We ran HSE06 on monoclinic tetraphosphorus pentasulfide (space group P2₁/m) (external pressure of 2 GPa) and found that its calculated smallest direct gap is 3.065 eV.
When monoclinic Li1 S2 Sb1 (space group C2/c) is calculated with r2SCAN+D3(BJ) (remark: doubtful: it includes the strain energy of another functional's geometry), the energy relative to the P3m1 structure is -141.2 meV/atom.